Within HSE06, Heusler NbRu<sub>2</sub>Al (remark: doubtful) is found to have a calculated electronic band gap of 0.28 eV.
RbICl2 (P63/mmc) was studied in r²SCAN+SOC, where its calculated electronic band gap equals 2.26 eV.
Hf<sub>4</sub>TiS<sub>6</sub>Se<sub>4</sub> (P3m1, trigonal) (uniaxial strain ∥ [1-100]: -0.5%) was studied in HSE06+D3(BJ), where its calculated electronic band gap equals 0.81 eV.
Within r²SCAN+D3(BJ), orthorhombic SiS<sub>2</sub> (uniaxial strain ∥ [100]: +3%, transverse dimensions constant) is found to have a calculated electronic band gap of 3.21 eV.
Co2FeSi (Fm-3m) (-3.6% uniaxial strain along [001], other dimensions held) was studied in r²SCAN+SOC, where its calculated electronic band gap equals 0.00 eV.
Within GW (G0W0 from r²SCAN), Li<sub>2</sub>HgSnSeTe<sub>3</sub> (Cm, monoclinic) (uniaxial strain ∥ [010]: +2.4%, transverse dimensions constant) is found to have a calculated electronic band gap of 1.38 eV.
PbSi<sub>3</sub>Ge<sub>4</sub> (P3m1, trigonal) was studied in HSE06, where its calculated electronic band gap equals 0.00 eV.
Mg<sub>2</sub>CdSc<sub>6</sub>In<sub>3</sub> intermetallic (C2/m, monoclinic) was studied in HSE06, where its calculated electronic band gap equals 0.00 eV.
ScIn<sub>2</sub>AlN<sub>4</sub> (scandium indium aluminum nitride) (Cmmm, orthorhombic) was studied in HSE06, where its calculated electronic band gap equals 2.22 eV.
Al<sub>2</sub>CO (P-4m2, tetragonal) ((001) biaxial strain, ε = +2%) was studied in HSE06, where its calculated electronic band gap equals 2.28 eV.
Within HSE06, Cs2CaGeCl6 (Fm-3m) is found to have a calculated electronic band gap of 4.75 eV.
SrMg<sub>2</sub>Bi<sub>2</sub> intermetallic (I4/mmm, tetragonal) (+2% biaxial (001) strain at constant perpendicular cell length) was studied in MN12-SX, where its calculated electronic band gap equals 0.69 eV.